Calculated properties

Q: What does r2SCAN meta-GGA give for tetragonal Ru2Ir3Zn (space group P4/mmm)?
A: The mean atoms-in-molecules (AIM) basin volume for Ru is 12.6 Å3, the mean atoms-in-molecules (AIM) basin volume for Ir is 15.8 Å3 and the mean atoms-in-molecules (AIM) basin volume for Zn is 10.6 Å3.